Crystal & Symmetry & System & Functional & Remark & Result \\
\hline
cubic SiC & F-43m, no. 216 & substitutional Al on the Si site at the Si-core 90° Shockley partial, Burgers vector 1/6⟨112⟩, line along ⟨110⟩, glide plane (111), core structure: glide set, with the double-period reconstruction, one defect per 12.3 Å of line & HSE06 on r²SCAN geometries & not checked against measurements & lowest-formation-energy charge state in the dislocation core, E$_{F}$ at midgap 1 e; equilibrium charge state q in the bulk for E$_{F}$ = E$_{VBM}$ + E$_{g}$/2 -1 e; (+1/-1) transition level above the bulk valence band maximum for the defect at the dislocation core 1.28 eV \\
cubic Si & Fd-3m, no. 227 & Si-site Ta impurity at the 90-degree Shockley partial dislocation, Burgers vector 1/6⟨112⟩, line along ⟨110⟩, glide plane (111), core structure: glide set, with the double-period reconstruction, one defect per 15.4 Å of line & HSE06 on r²SCAN geometries & not checked against measurements & lowest-formation-energy charge state in the dislocation core, E$_{F}$ at midgap 0.00 e; equilibrium charge state q in the bulk for E$_{F}$ = E$_{VBM}$ + E$_{g}$/2 0.00 e; (+1/0) transition level above the bulk valence band maximum for the defect at the dislocation core 0.34 eV; (0/-1) transition level above the bulk valence band maximum for the defect at the dislocation core 0.79 eV; ε(+1/0) − E$_{VBM}$ in the bulk 0.36 eV; ε(0/-1) − E$_{VBM}$ in the bulk 0.81 eV \\
cubic GaAs & F-43m, no. 216 & Zn-on-Ga substitution at the As-core perfect 60° dislocation, Burgers vector 1/2⟨110⟩, line along ⟨110⟩, glide plane (111), core structure: glide set, with a 5/7 ring and a single period, one defect per 16.0 Å of line & HSE06 on r²SCAN geometries & not checked against measurements & lowest-formation-energy charge state in the dislocation core, E$_{F}$ at midgap -1 e; equilibrium charge state q in the bulk for E$_{F}$ = E$_{VBM}$ + E$_{g}$/2 -1 e \\
InP & F-43m & interstitial Cu at the P core of the 90° Shockley partial, Burgers vector 1/6⟨112⟩, line along ⟨110⟩, glide plane (111), core structure: glide set, with the double-period reconstruction, one defect per 16.7 Å of line & HSE06 on r²SCAN geometries & not checked against measurements & lowest-formation-energy charge state in the dislocation core, E$_{F}$ at midgap -1 e; equilibrium charge state q in the bulk for E$_{F}$ = E$_{VBM}$ + E$_{g}$/2 1 e \\
In atom dissolved interstitially in amorphous LaAlO$_{3}$ & - & E$_{F}$ at midgap & r²SCAN+rVV10 on r²SCAN geometries & not checked against measurements; a learned potential made the glass & lowest-energy charge state 3 e \\
an extra Ga atom in amorphous TiO2 & - & Fermi level at mid-gap & r²SCAN+rVV10 on r²SCAN geometries & not checked against measurements; a learned potential made the glass & lowest-energy charge state 3 e \\
Ga atom dissolved interstitially in amorphous La$_{2}$O$_{3}$ & - & E$_{F}$ at midgap & HSE06 on r²SCAN geometries & not checked against measurements; a learned potential made the glass; this method may prefer other sites & lowest-energy charge state 3 e \\
La atom dissolved interstitially in amorphous Zr$_{2}$Al$_{2}$O$_{7}$ & - & E$_{F}$ at midgap & r²SCAN+rVV10 on r²SCAN geometries & not checked against measurements; a learned potential made the glass & lowest-energy charge state 3 e \\
Ir atom dissolved interstitially in amorphous HfAl$_{2}$O$_{5}$ & - & E$_{F}$ at midgap & HSE06 on r²SCAN geometries & not checked against measurements; a learned potential made the glass & lowest-energy charge state 1 e \\
hexagonal GaN & P6$_{3}$mc, no. 186 & oxygen interstitial at an a-type edge dislocation threading along [0001], Burgers vector 1/3⟨11-20⟩, line along [0001], glide plane (1-100), core structure: 5/7 ring, one defect per 10.4 Å of line & HSE06 on r²SCAN geometries & not checked against measurements & equilibrium charge state q at the dislocation core for E$_{F}$ = E$_{VBM}$ + 51% of E$_{g}$ 0.00 e; equilibrium charge state q in the bulk for E$_{F}$ = E$_{VBM}$ + 51% of E$_{g}$ 0.00 e; (0/-1) transition level above the bulk valence band maximum for the defect at the dislocation core 2.76 eV; ε(+2/0) − E$_{VBM}$ in the bulk 1.50 eV; ε(0/-2) − E$_{VBM}$ in the bulk 2.81 eV \\
an extra Ir atom in amorphous Si4O5N2 & - & Fermi level at mid-gap & r2SCAN & not checked against measurements; a learned potential made the glass & lowest-energy charge state 0.00 e \\